SnNi₂Y₂ (space group No. 71) | r2SCAN | volume: 19.8 Å3/atom
CrCl3 (space group P63/mcm), double counting: following, kelvin: 600 | PBEsol+DMFT at 600 K | spectral weight on magnetic ions normalised to the total at the poorer edge of the DMFT energy gap, assigned 0 if there is no gap or a broad band sets it: 71 % | mean persistent Cr moment (DMFT): 3.0 Bohr magnetons
YHBr₂ (space group No. 194) | HSE06+D3 | calculated direct band gap: 4.61 eV | mass per unit volume: 4.90 g/cm³ | decomposition energy ΔEd (compound minus competing phases): -60 meV per atom
AlSb (aluminum antimonide) (space group No. 63) | PBE | E_form: 0.02 eV per atom [experiment: AlSb (F-43m): formation enthalpy -50.4 kJ/mol (298 K)]